First-principles data

According to HSE06, the (11-20) surface of SrIn2P2 (space group R-3m) (4.1 Å film) has an ionization energy of 4.07 eV.
At the rev-vdW-DF2 level, SnGe3Te4 (space group Cmc21) shows a cell volume per atom of 29.1 A^3/atom.
According to r2SCAN, a neutral La-on-Mg antisite (next to 2 Cu, 5 La, 4 Mg and 1 Pt) in orthorhombic Mg₄La₂PtCu (space group Amm2) (32-atom supercell, elemental reference states) has a formation energy of 0.84 eV.
At the HSE06 level, the (010) surface of BeZn3SeTe3 (space group Cm) (10.3 Å film) shows a calculated energy gap of 2.74 eV.
According to HSE12s, the (101̄0) face of hexagonal Hf₂Zr₇ (space group P6̄2m) (22.4 Å thick film) (remark: doubtful: it includes the strain energy of another functional's geometry) has a surface energy σ of 1.89 J/m^2.
According to HSE06, a neutral F interstitial defect in clinopyroxene NaInGe₂O₆ (supercell of 40 atoms) has a displacement d_max of the most displaced host atom of 0.938 angstrom.
At the HSE06 level, a neutral Zn monovacancy in monoclinic Hg₃ZnSe₂Te₂ (space group Pm) (supercell of 32 atoms) shows a calculated widest gap in the density of states around E_F of 0.356 eV and a calculated energy of the lowest unoccupied state relative to the highest occupied state of 0.000 eV.
At the PBEsol level, the (010) surface of Ag2SnSe3 (space group Imm2) (6.3 Å film) shows an ionization energy of 5.13 eV.
At the SevenNet-l3i5+D3(BJ) (machine-learned potential) level, triclinic Cd₈O₂Se₅S (space group P1) shows a bulk modulus K of 60 GPa.
According to PBEsol, a substitutional Sn atom in body-centered cubic Au (1 out of 54) has a DOS within ~0.4 eV of E_F of 0.306 states/eV per atom.
At the PBEsol level, substitutional Pt on the Rh site in cubic Zr₆RhSn (space group Pm3̄) (1 out of 4) shows an energy of substitution of -1.10 eV.
According to HSE06, the (1 0 0) face of tetragonal HfTiCu₃ (space group P4/nmm) (6.3 Å thick film) (remark: doubtful: it includes the strain energy of another functional's geometry) has a surface energy σ of 2.10 J/m^2.
According to PBEsol, substitutional Ni on the Co site in tetragonal MnCo₂CSn (space group P4/mmm) (1 out of 12) (remark: doubtful) has an a of 3.804 angstrom, a unit-cell parameter c of 3.810 angstrom, an average nearest-neighbor distance at the 2-coordinate dopant site of 1.909 angstrom and a change in average atomic volume of 0.194 %.
At the EAM (force field) level, rhombohedral TaCo₂Ni (space group R3̄m) shows a bulk modulus K of 219 GPa.
According to r2SCAN, orthorhombic SrSc₂O₄ (space group Cmcm) has an a of 3.188 angstrom, a b-axis length of 10.48 angstrom, a unit-cell parameter c of 10.63 angstrom, a crystallographic density D_x of 4.520 g cm⁻³, an average nearest-neighbour interatomic distance of 2.152 angstrom and an average distance d_avg from O to the 2 nearest atoms of 2.133 angstrom. As measured, SrSc2O4 (Pnma) has a density of 4.59 g/cm³.
At the r2SCAN+SOC level, the (010) surface of Pd3Ag2Sn (space group Cmmm) (18.4 Å film) shows a DOS within ~0.2 eV of E_F of 0.255 states/eV per atom.
At the r2SCAN level, a neutral Sr monovacancy in rhombohedral Li₄SrBi₂ (space group R3̄m) (supercell of 49 atoms) shows an average nearest-neighbor outward relaxation at the defect site of -0.444 angstrom and a displacement d_max of the most displaced host atom of 1.160 angstrom.
At the HSEsol level, substitutional Pt on the Li site in ferroelectric LiTaO₃ (1 out of 8) shows a calculated widest gap in the density of states around E_F of 2.486 eV, a calculated energy of the lowest unoccupied state relative to the highest occupied state of 2.486 eV, a total magnetization of the cell of 1 μB and a largest local magnetic moment (spin contribution) of 0.658 μB. Experiment gives undoped LiTaO3 (R3c) a band gap of 4.7 eV.
According to r2SCAN, monoclinic AlIn₃Ga₄P₆Sb₂ (space group Pm) has a cell volume per atom of 24.4 A^3/atom.
According to r2SCAN+rVV10, WPd12In3 (space group P4/mmm) has a DOS within ~0.4 eV of E_F of 0.471 states/eV per atom.
At the r2SCAN level, the (1 1 0) face of tetragonal Ta₅Mn₄Fe (space group P4/mmm) (8.6 Å thick film) shows an average nearest-neighbour interatomic distance of 2.614 angstrom, a separation of the film's two opposite outermost atomic planes of 6.561 angstrom and a closest atom–atom distance of 2.552 angstrom.
At the r2SCAN level, substitutional Nb on the Zr site in cubic ScZrF₆ (space group Fm3̄m) (1 out of 4) shows an energy of substitution of 3.32 eV.
At the r2SCAN level, substitutional Cr on the Ti site in β-Ti₃Au (space group Pm3̄n) (1 out of 24) (remark: doubtful: the cells may be in different spin or electronic states, so their differences needn't come from the stated change) shows a DOS within ~0.4 eV of E_F of 0.842 states/eV per atom and a total magnetization of the cell of 0.603 μB.
At the PBEsol level, a neutral Al self-interstitial in tetragonal ScAl₄N₅ (space group I4̄m2) (50-atom supercell, elemental reference states) shows a formation energy of 5.03 eV.
According to PBEsol, hexagonal YbCuBi (space group P6₃mc) has a cell volume per atom of 22.3 A^3/atom.
According to r2SCAN+rVV10, orthorhombic Mo₂SSe₃ (space group Pmn2₁) has a Hill shear modulus of 35.68 GPa, a Young's modulus E in the Hill approximation of 86.93 GPa and an isotropic Poisson ratio (VRH) of 0.218.
According to LDA, substitutional Cr on the Zn site in stannite Cu₂ZnSnS₄ (1 out of 5) has a total magnetization of the cell of 3.926 μB and a largest local magnetic moment (spin contribution) of 3.460 μB.
According to r2SCAN+rVV10, a neutral Ir vacancy (6-fold site) in Ir3Ni5Si8 (space group Cm) (32-atom cell, from the pure elements) has a formation energy of 2.60 eV.
At the N12 level, a neutral Ru monovacancy (14-fold site) in rhombohedral Ru₂CoNi₂Al₃ (space group R3m) (supercell of 32 atoms) shows a DOS within ~0.4 eV of E_F of 0.814 states/eV per atom, a spin polarisation in the vicinity of the Fermi level of -36.61 %, a total magnetization of the cell of 8.238 μB and a largest local magnetic moment (spin contribution) of 1.488 μB.
According to v2-sregTM, a 2D sheet of monoclinic Mn₂SnS₆ (space group C2/m) (1 monolayer) has a magnetic moment of 0.67 Bohr magnetons per atom.
At the r2SCAN level, tetragonal Ni₂AgAl₃ (space group P4/mmm) shows an a of 2.858 angstrom, a unit-cell parameter c of 9.706 angstrom, a crystallographic density D_x of 6.415 g cm⁻³, an average nearest-neighbour interatomic distance of 2.530 angstrom and an average distance d_avg from Ni to the 8 nearest atoms of 2.476 angstrom.
According to r2SCAN, the (1 1 0) face of monoclinic MgCu₅ (space group C2/m) (10.0 Å thick film) has an average nearest-neighbour interatomic distance of 2.464 angstrom, a separation of the film's two opposite outermost atomic planes of 8.583 angstrom and a closest atom–atom distance of 2.401 angstrom.